Simulation summary

TiTaN2 (space group I41/amd), Cd on Ta's site, an ordered alloy by DFT (r2SCAN) → net Bader charge of cadmium 1.14 e, Cd site moment, m(Cd) 0 μB, relaxation volume 5.7 Å^3, minimum Cd-N distance 2.26 Å
zinc blende cadmium(II) telluride, defect pair of H in an interstitial position and H in an interstitial position, charge 0, atom: Cd with 4 Te at 2.83 to 2.84 Å, 5.4 Å from the defect by DFT (r2SCAN) → net Bader charge on Cd in the ground state 0.60 e, Bader charge difference Δq of Cd (defective minus pristine crystal) 0.00 e
zirconium boride (ZrB$_2$) (space group P6/mmm, no. 191), Zr-site Cd by DFT (r2SCAN) → net Bader charge of cadmium 0.74 e, Cd site moment, m(Cd) 0 μB, relaxation volume 1.9 Å^3, minimum Cd-B distance 2.58 Å, minimum Cd-Zr distance 3.15 Å
single Cd atom on freestanding 1T-PtS$_2$ monolayer with one S vacancy in the top S layer, relaxed adsorption configuration, approached from below by r2SCAN+rVV10 → Q$_B$(Cd) 0.42 e, local magnetic moment on the Cd atom from Hirshfeld partitioning 0.00 μB, N↑ − N↓ 0.0 μB, minimum Cd–S distance 2.85 Å
hafnium(III) nitride (HfN) (space group Fm$\bar{3}$m, no. 225), N-site Cd by DFT (r2SCAN) → net Bader charge of cadmium -1.48 e, Cd site moment, m(Cd) 0 μB, relaxation volume 19.1 Å^3, minimum Cd-Hf distance 2.50 Å